DFT results

We ran r2SCAN+rVV10 on In incorporated on the Sn sublattice (In$_\text{Sn}$) in TlSn$_{2}$I$_{5}$ [I4/mcm, tetragonal] and found that its room-temperature width of the emission band is 0.40 eV and its defect's Huang-Rhys factor is 49.8.